Crystal  Case  Functional  Remark  Result
gas-phase reaction Ag(hfac)(N2) → Ag(hfac) + N2  hfac: hexafluoroacetylacetonato  a collision-limit estimate on ωB97M(2)//PBE0-D3(BJ)  not checked against measurements  common logarithm of an upper bound on the high-pressure-limit rate constant in s⁻¹ at 200 °C 12.2; common logarithm of an upper bound on the high-pressure-limit rate constant in s⁻¹ at 300 °C 13.0
gas-phase reaction SiF3(NHiPr) → SiF3 + NHiPr  -  a collision-limit estimate on ωB97M-V//PBE0-D3(BJ)  not checked against measurements  common logarithm of an upper bound on the high-pressure-limit rate constant in s⁻¹ at 200 °C -33.4; common logarithm of an upper bound on the high-pressure-limit rate constant in s⁻¹ at 300 °C -24.1; common logarithm of an upper bound on the high-pressure-limit rate constant in s⁻¹ at 400 °C -17.6
gas-phase reaction TaO(NH2)3 → TaO(NH2)2 + NH2  -  a collision-limit estimate on ωB97M(2)//PBE0-D3(BJ)  not checked against measurements; a structure keeps a stray imaginary mode  common logarithm of an upper bound on the high-pressure-limit rate constant in s⁻¹ at 200 °C -29.2; common logarithm of an upper bound on the high-pressure-limit rate constant in s⁻¹ at 300 °C -21.0; common logarithm of an upper bound on the high-pressure-limit rate constant in s⁻¹ at 400 °C -15.3
gas-phase reaction SnMeCl3 → SnCl3 + Me  -  a collision-limit estimate on ωB97M-V//PBE0-D3(BJ)  not checked against measurements  common logarithm of an upper bound on the high-pressure-limit rate constant in s⁻¹ at 200 °C -13.3; common logarithm of an upper bound on the high-pressure-limit rate constant in s⁻¹ at 300 °C -7.8; common logarithm of an upper bound on the high-pressure-limit rate constant in s⁻¹ at 400 °C -3.9
gas-phase reaction InMe2(SiMe3) → InMe2 + SiMe3  -  a collision-limit estimate on CCSD(T)//PBE0-D3(BJ)  not checked against measurements  common logarithm of an upper bound on the high-pressure-limit rate constant in s⁻¹ at 200 °C -10.3; common logarithm of an upper bound on the high-pressure-limit rate constant in s⁻¹ at 300 °C -5.3; common logarithm of an upper bound on the high-pressure-limit rate constant in s⁻¹ at 400 °C -1.8
gas-phase reaction Rh(thd)(C2H4)2 → Rh(C2H4)2 + thd  thd: 2,2,6,6-tetramethyl-3,5-heptanedionato  a collision-limit estimate on PBE0-D3(BJ)  not checked against measurements  common logarithm of an upper bound on the high-pressure-limit rate constant in s⁻¹ at 200 °C -17.7; common logarithm of an upper bound on the high-pressure-limit rate constant in s⁻¹ at 300 °C -10.7; common logarithm of an upper bound on the high-pressure-limit rate constant in s⁻¹ at 400 °C -5.8
the gas-phase reaction AlMe2(acac) → AlMe2 + acac  acac: acetylacetonato  a collision-limit estimate on ωB97M(2)//PBE0-D3(BJ)  not checked against measurements  common logarithm of an upper bound on the high-pressure-limit rate constant in s⁻¹ at 200 °C -42.8; common logarithm of an upper bound on the high-pressure-limit rate constant in s⁻¹ at 300 °C -31.7; common logarithm of an upper bound on the high-pressure-limit rate constant in s⁻¹ at 400 °C -23.9
gas-phase reaction ZrCl4 → ZrCl3 + Cl  -  a collision-limit estimate on CCSD(T)//PBE0-D3(BJ)  not checked against measurements  common logarithm of an upper bound on the high-pressure-limit rate constant in s⁻¹ at 200 °C -34.5; common logarithm of an upper bound on the high-pressure-limit rate constant in s⁻¹ at 300 °C -25.5; common logarithm of an upper bound on the high-pressure-limit rate constant in s⁻¹ at 400 °C -19.1
the gas-phase reaction SnCl3(OiPr) → SnCl2(OiPr) + Cl  -  a collision-limit estimate on CCSD(T)//PBE0-D3(BJ)  not checked against measurements  common logarithm of an upper bound on the high-pressure-limit rate constant in s⁻¹ at 200 °C -21.4; common logarithm of an upper bound on the high-pressure-limit rate constant in s⁻¹ at 300 °C -14.7; common logarithm of an upper bound on the high-pressure-limit rate constant in s⁻¹ at 400 °C -10.0
gas-phase reaction [Zn(Me-amd)2]2 → 2 Zn(Me-amd)2  Me-amd: N,N'-dimethylacetamidinato  a collision-limit estimate on PBE0-D3(BJ)  not checked against measurements  common logarithm of an upper bound on the high-pressure-limit rate constant in s⁻¹ at 200 °C 7.4; common logarithm of an upper bound on the high-pressure-limit rate constant in s⁻¹ at 300 °C 9.9; common logarithm of an upper bound on the high-pressure-limit rate constant in s⁻¹ at 400 °C 11.6
gas-phase reaction [GaMe2Cl]2 → 2 GaMe2Cl  -  a collision-limit estimate on ωB97M-V//PBE0-D3(BJ)  not checked against measurements  common logarithm of an upper bound on the high-pressure-limit rate constant in s⁻¹ at 200 °C 7.0; common logarithm of an upper bound on the high-pressure-limit rate constant in s⁻¹ at 300 °C 9.0; common logarithm of an upper bound on the high-pressure-limit rate constant in s⁻¹ at 400 °C 10.4
the gas-phase reaction Ir(OAc)3 → Ir(OAc)2 + OAc  -  a collision-limit estimate on r2SCAN-D4//PBE0-D3(BJ)  not checked against measurements  common logarithm of an upper bound on the high-pressure-limit rate constant in s⁻¹ at 200 °C -13.7; common logarithm of an upper bound on the high-pressure-limit rate constant in s⁻¹ at 300 °C -7.8; common logarithm of an upper bound on the high-pressure-limit rate constant in s⁻¹ at 400 °C -3.6
the gas-phase reaction SOCl2 → SCl2 + O  -  a collision-limit estimate on CCSD(T)//PBE0-D3(BJ)  not checked against measurements  common logarithm of an upper bound on the high-pressure-limit rate constant in s⁻¹ at 200 °C -28.9; common logarithm of an upper bound on the high-pressure-limit rate constant in s⁻¹ at 300 °C -20.9; common logarithm of an upper bound on the high-pressure-limit rate constant in s⁻¹ at 400 °C -15.3
gas-phase reaction [AlMe2(NEt2)]2 → 2 AlMe2(NEt2)  -  a collision-limit estimate on CCSD(T)//PBE0-D3(BJ)  not checked against measurements  common logarithm of an upper bound on the high-pressure-limit rate constant in s⁻¹ at 200 °C -3.2; common logarithm of an upper bound on the high-pressure-limit rate constant in s⁻¹ at 300 °C 0.9; common logarithm of an upper bound on the high-pressure-limit rate constant in s⁻¹ at 400 °C 3.8
gas-phase reaction [GaH2(NEt2)]2 → 2 GaH2(NEt2)  -  a collision-limit estimate on ωB97M-V//PBE0-D3(BJ)  not checked against measurements  common logarithm of an upper bound on the high-pressure-limit rate constant in s⁻¹ at 200 °C -0.6; common logarithm of an upper bound on the high-pressure-limit rate constant in s⁻¹ at 300 °C 3.1; common logarithm of an upper bound on the high-pressure-limit rate constant in s⁻¹ at 400 °C 5.7
gas-phase reaction Si(NiPr2)(OMe)3 → Si(OMe)3 + NiPr2  -  a collision-limit estimate on ωB97M(2)//PBE0-D3(BJ)  not checked against measurements  common logarithm of an upper bound on the high-pressure-limit rate constant in s⁻¹ at 200 °C -26.3; common logarithm of an upper bound on the high-pressure-limit rate constant in s⁻¹ at 300 °C -18.1; common logarithm of an upper bound on the high-pressure-limit rate constant in s⁻¹ at 400 °C -12.4
the gas-phase reaction CoH(CO)4 → Co(CO)4 + H  -  a collision-limit estimate on CCSD(T)//PBE0-D3(BJ)  not checked against measurements; a large T1 diagnostic  common logarithm of an upper bound on the high-pressure-limit rate constant in s⁻¹ at 200 °C -13.2; common logarithm of an upper bound on the high-pressure-limit rate constant in s⁻¹ at 300 °C -7.9; common logarithm of an upper bound on the high-pressure-limit rate constant in s⁻¹ at 400 °C -4.2
gas-phase reaction Cr(dmamp)3 → Cr(dmamp)2 + dmamp  dmamp: 1-dimethylamino-2-methyl-2-propoxo  a collision-limit estimate on ωB97M-V//PBE0-D3(BJ)  not checked against measurements  common logarithm of an upper bound on the high-pressure-limit rate constant in s⁻¹ at 200 °C -9.6; common logarithm of an upper bound on the high-pressure-limit rate constant in s⁻¹ at 300 °C -3.9; common logarithm of an upper bound on the high-pressure-limit rate constant in s⁻¹ at 400 °C 0.0
gas-phase reaction MoCl4(PMe3)2 → MoCl3(PMe3)2 + Cl  -  a collision-limit estimate on PBE0-D3(BJ)  not checked against measurements  common logarithm of an upper bound on the high-pressure-limit rate constant in s⁻¹ at 200 °C -17.6; common logarithm of an upper bound on the high-pressure-limit rate constant in s⁻¹ at 300 °C -11.6; common logarithm of an upper bound on the high-pressure-limit rate constant in s⁻¹ at 400 °C -7.4
the gas-phase reaction LaPhCl2 → LaCl2 + Ph  -  a collision-limit estimate on r2SCAN-D4//PBE0-D3(BJ)  not checked against measurements  common logarithm of an upper bound on the high-pressure-limit rate constant in s⁻¹ at 200 °C -15.6; common logarithm of an upper bound on the high-pressure-limit rate constant in s⁻¹ at 300 °C -9.6; common logarithm of an upper bound on the high-pressure-limit rate constant in s⁻¹ at 400 °C -5.3
the gas-phase reaction GaF3(NH2Me) → GaF3 + MeNH2  -  a collision-limit estimate on ωB97M-V//PBE0-D3(BJ)  not checked against measurements  common logarithm of an upper bound on the high-pressure-limit rate constant in s⁻¹ at 200 °C -0.6; common logarithm of an upper bound on the high-pressure-limit rate constant in s⁻¹ at 300 °C 2.6; common logarithm of an upper bound on the high-pressure-limit rate constant in s⁻¹ at 400 °C 4.8
gas-phase reaction SnF4(OH2) → SnF4 + H2O  -  a collision-limit estimate on PBE0-D3(BJ)  not checked against measurements  common logarithm of an upper bound on the high-pressure-limit rate constant in s⁻¹ at 200 °C 9.1; common logarithm of an upper bound on the high-pressure-limit rate constant in s⁻¹ at 300 °C 10.3; common logarithm of an upper bound on the high-pressure-limit rate constant in s⁻¹ at 400 °C 11.2
gas-phase reaction AlF3(AsH3) → AlF3 + AsH3  -  a collision-limit estimate on PBE0-D3(BJ)  not checked against measurements  common logarithm of an upper bound on the high-pressure-limit rate constant in s⁻¹ at 200 °C 8.8; common logarithm of an upper bound on the high-pressure-limit rate constant in s⁻¹ at 300 °C 10.2; common logarithm of an upper bound on the high-pressure-limit rate constant in s⁻¹ at 400 °C 11.1
gas-phase reaction B(CF3)3 → B(CF3)2 + CF3  -  a collision-limit estimate on ωB97M-V//PBE0-D3(BJ)  not checked against measurements  common logarithm of an upper bound on the high-pressure-limit rate constant in s⁻¹ at 200 °C -27.5; common logarithm of an upper bound on the high-pressure-limit rate constant in s⁻¹ at 300 °C -19.2; common logarithm of an upper bound on the high-pressure-limit rate constant in s⁻¹ at 400 °C -13.4
gas-phase reaction Zn(CF3)Cl → Zn(CF3) + Cl  -  a collision-limit estimate on ωB97M-V//PBE0-D3(BJ)  not checked against measurements  common logarithm of an upper bound on the high-pressure-limit rate constant in s⁻¹ at 200 °C -31.5; common logarithm of an upper bound on the high-pressure-limit rate constant in s⁻¹ at 300 °C -23.0; common logarithm of an upper bound on the high-pressure-limit rate constant in s⁻¹ at 400 °C -17.0
gas-phase reaction Zn(NiPr2)2 → Zn(NiPr2) + NiPr2  -  a collision-limit estimate on r2SCAN-D4//PBE0-D3(BJ)  not checked against measurements  common logarithm of an upper bound on the high-pressure-limit rate constant in s⁻¹ at 200 °C -10.6; common logarithm of an upper bound on the high-pressure-limit rate constant in s⁻¹ at 300 °C -5.1; common logarithm of an upper bound on the high-pressure-limit rate constant in s⁻¹ at 400 °C -1.1
gas-phase reaction Zr(NMe2)3(StBu) → Zr(NMe2)3 + StBu  -  a collision-limit estimate on CCSD(T)//PBE0-D3(BJ)  not checked against measurements  common logarithm of an upper bound on the high-pressure-limit rate constant in s⁻¹ at 200 °C -22.4; common logarithm of an upper bound on the high-pressure-limit rate constant in s⁻¹ at 300 °C -15.0; common logarithm of an upper bound on the high-pressure-limit rate constant in s⁻¹ at 400 °C -9.8
gas-phase reaction SnCl4(OH2) → SnCl4 + H2O  -  a collision-limit estimate on PBE0-D3(BJ)  not checked against measurements; at the collision or kT/h limit  common logarithm of an upper bound on the high-pressure-limit rate constant in s⁻¹ at 200 °C 13.0
gas-phase reaction SiH3(NEt2) → SiH2(NEt2) + H  -  a collision-limit estimate on PBE0-D3(BJ)  not checked against measurements  common logarithm of an upper bound on the high-pressure-limit rate constant in s⁻¹ at 200 °C -21.9; common logarithm of an upper bound on the high-pressure-limit rate constant in s⁻¹ at 300 °C -15.1; common logarithm of an upper bound on the high-pressure-limit rate constant in s⁻¹ at 400 °C -10.3
gas-phase reaction ReCl4 → ReCl3 + Cl  -  a collision-limit estimate on r2SCAN-D4//PBE0-D3(BJ)  not checked against measurements; a ground state's spin is unsure  common logarithm of an upper bound on the high-pressure-limit rate constant in s⁻¹ at 200 °C -19.4; common logarithm of an upper bound on the high-pressure-limit rate constant in s⁻¹ at 300 °C -13.1; common logarithm of an upper bound on the high-pressure-limit rate constant in s⁻¹ at 400 °C -8.6
the gas-phase reaction SiMe3(SH) → SiMe3 + SH  -  a collision-limit estimate on r2SCAN-D4//PBE0-D3(BJ)  not checked against measurements  common logarithm of an upper bound on the high-pressure-limit rate constant in s⁻¹ at 200 °C -24.2; common logarithm of an upper bound on the high-pressure-limit rate constant in s⁻¹ at 300 °C -17.0; common logarithm of an upper bound on the high-pressure-limit rate constant in s⁻¹ at 400 °C -11.9
gas-phase reaction WF5(NiPr2) → WF5 + NiPr2  -  a collision-limit estimate on ωB97M-V//PBE0-D3(BJ)  not checked against measurements; unsure, as CCSD(T) disagrees  common logarithm of an upper bound on the high-pressure-limit rate constant in s⁻¹ at 200 °C -9.5; common logarithm of an upper bound on the high-pressure-limit rate constant in s⁻¹ at 300 °C -4.2; common logarithm of an upper bound on the high-pressure-limit rate constant in s⁻¹ at 400 °C -0.5